DFT results

r2SCAN on r2SCAN+rVV10 geometries gives an F atom (bonded to Hf of the surface) of intact adsorbed ClF3 on hydroxylated m-HfO2(-111) with terminal and bridging OH coverages of 2.3 and 2.3 nm⁻² (at a coverage of 0.76/nm²) (remark: partly dissociated, with a bond stretched by over 18%; at best metastable, as a reacted form is lower; less sure, as electrons probably drifted into a level that the hole pulls down) a final-state Bader charge of F, including the core-hole charge of 0.01 e and a core-hole-induced increase in the adsorbate's Bader electron count (overestimates CT) of 0.29.
r2SCAN on r2SCAN+rVV10 geometries predicts that an F atom (bonded to B) of intact adsorbed BF3 on bare TiSi2 (001) substrate (C54 phase) (at a coverage of 0.64/nm²) (remark: the thin slab distorts; the surface is metastable, as it has a lower form) has a F Bader charge (ground state) of -0.84 e, a final-state Bader charge of F, including the core-hole charge of -0.03 e and a core-hole-induced increase in the adsorbate's Bader electron count (overestimates CT) of 0.49.
r2SCAN on r2SCAN+rVV10 geometries predicts that an F atom (bonded to Si of the surface; one of 3 alike) of reacted ClF3 (split into Cl (on Si) and 3 × F (on Si)) on Si(100)-2×1 surface saturated with H–Si–Si–OH dimers, all oriented the same way within a row (at a coverage of 0.85/nm²) (remark: other products may be lower) has a F Bader charge (ground state) of -0.87 e, a final-state Bader charge of F, including the core-hole charge of -0.07 e, a core-hole-induced increase in the adsorbate's Bader electron count (overestimates CT) of 0.19 and an initial-state F 1s CLS range over like atoms (max − min) of 0.40 eV.
r2SCAN on r2SCAN+rVV10 geometries predicts that an F atom (bonded to O of the surface) of reacted F2 (split into F (on Si) and FHO (with OH from the slab, with no bond to the surface)) on a-SiO2 functionalized with OH at 4.1 groups/nm² (at a coverage of 0.69/nm²) (remark: one small patch, and a learned potential made the glass; the surface is metastable, as it has a lower form; other products may be lower; less sure, as electrons probably drifted into a level that the hole pulls down) has a final-state Bader charge of F, including the core-hole charge of 0.19 e and a core-hole-induced increase in the adsorbate's Bader electron count (overestimates CT) of 0.61.
r2SCAN on r2SCAN+rVV10 geometries predicts that an F atom (in a molecule with no bond to the surface; bonded to Cl; F-Cl 1.67 Å) of intact adsorbed ClF3 on Ru(0001) with a quarter monolayer of atomic oxygen adsorbed at hcp hollows in a (2×2) arrangement (at a coverage of 0.99/nm²) (remark: partly dissociated, with a bond stretched by over 18%; at best metastable, as a reacted form is lower) has a F Bader charge (ground state) of -0.41 e.
r2SCAN on r2SCAN+rVV10 geometries predicts that an F atom (in F5Mo; bonded to Mo, and to Si of the surface; one of 2 alike) of reacted MoF6 (split into F4Mo (on Ni and Si) and 2 × F (on Si)) on NiSi(010) (clean surface, Pnma indexing, b = shortest axis) (at a coverage of 0.89/nm²) (remark: the thin slab distorts; the surface is metastable, as it has a lower form; other products may be lower) has a F Bader charge (ground state) of -0.83 e, a final-state Bader charge of F, including the core-hole charge of -0.10 e, a core-hole-induced increase in the adsorbate's Bader electron count (overestimates CT) of 0.49 and an initial-state F 1s CLS range over like atoms (max − min) of 0.15 eV.
r2SCAN on r2SCAN+rVV10 geometries gives an F atom (in F5W; bonded to W; 1.3 Å above the adsorbate-free surface's top heavy atom) of reacted WF6 (split into F5W (on O and Zr) and F (on Zr)) on clean (-111)-oriented monoclinic ZrO2 surface (at a coverage of 0.75/nm²) (remark: other products may be lower) a F Bader charge (ground state) of -0.61 e, a final-state Bader charge of F, including the core-hole charge of 0.03 e and a core-hole-induced increase in the adsorbate's Bader electron count (overestimates CT) of 0.30.
r2SCAN on r2SCAN+rVV10 geometries gives an F atom (no bond to the surface; accepting an H bond from O) of reacted NF3 (split into FNO (with O from the slab, with no bond to the surface), F (on Ga and Zn) and F (on Ga)) on amorphous InGaZnO4 with 6.9 OH per nm² (coverage 0.86 per nm²) (remark: one small patch, and a learned potential made the glass; the surface is metastable, as it has a lower form; other products may be lower) a F Bader charge (ground state) of -0.50 e.